DFT results

crystal	space group	observed	method	energy of formation [eV/atom]
rhombohedral Sr₂PBr	R-3m	-	r2SCAN+rVV10	-1.83
orthorhombic ZrSe₅	Cmcm	-	r2SCAN+D4	-0.79
orthorhombic PdSeS	P2₁2₁2₁	-	r2SCAN+rVV10	-0.32
cubic CdCu₂Zr	Fm-3m	-	r2SCAN meta-GGA	-0.17
LiYPdGe2	I-4m2	-	r2SCAN meta-GGA	-0.80
orthorhombic Cu₂BaSiS₄	I222	-	r2SCAN+rVV10	-1.06
ε1-Cu₃Ge	Pmmn	-	OFR2	0.01
triclinic ordered Li₂Ge₁.₅Si₀.₅O₅	P1	-	r2SCAN meta-GGA	-2.21
rhombohedral Ni₈Sc₃Ca	R3m	-	r2SCAN meta-GGA	-0.38
hexagonal Y₁₀Ge₃Bi₃	P-62m	-	r2SCAN meta-GGA	-0.86
monoclinic La₃SbO₃	C2/m	-	HSE06 hybrid DFT	-2.97
perovskite GaLuO₃	-	-	HSE06 hybrid DFT	-2.80
monoclinic TaSb₂	C2/m	-	optB86b-vdW	-0.15
orthorhombic Ni₂TiB₄	Immm	-	r2SCAN meta-GGA	-0.58
orthorhombic Cu₂BaTe₂	Pnma	-	r2SCAN meta-GGA	-0.86
C49 ZrSi₂	-	formation enthalpy = -162 kJ/mol	r2SCAN meta-GGA	-0.66
tetragonal Ga₇Cu₂Ru	P4/mnc	-	r2SCAN meta-GGA	-0.18
trigonal Ir₂EuP₂	P3₂21	-	r2SCAN meta-GGA	-1.09
hexagonal ordered SrGa₁.₅Al₀.₅	P-6m2	-	r2SCAN meta-GGA	-0.53
monoclinic Ga₂Te₃	Cc	Ga2Te3 (F-43m): formation enthalpy = -199 kJ/mol (298 K, calorimetry)	r2SCANh	-0.44
tetragonal Y₂S	P4/nmm	-	r2SCAN meta-GGA	-1.51
monoclinic Co₂Fe₈Ge	C2/m	-	r2SCAN meta-GGA	-0.10
tetragonal Os₂LuSi₂	I4/mmm	-	r2SCAN meta-GGA	-0.74
Ti6C2O	P42/mnm	-	r2SCAN meta-GGA	-1.18
orthorhombic HfRb₂S₄	Pbca	-	r2SCAN+rVV10	-1.52
orthorhombic Zr₃O₃N₂	Cmcm	-	r2SCAN+rVV10	-2.94
rhombohedral Al₃Pd₄Ge	R3	-	r2SCAN meta-GGA	-0.78
WMo2NiB3	Cmcm	-	DFT-LDA	-0.53
monoclinic InCdAgSe₃	Cm	-	HSE06 hybrid DFT	-0.61
rhombohedral Cr₂Ra₃Se₆	R-3c	-	r2SCAN meta-GGA	-1.59
orthorhombic TiLuO₃	Pnma	-	r2SCAN+U	-3.56
monoclinic Ag₃Pd₆Te	C2/m	-	r2SCAN meta-GGA	-0.14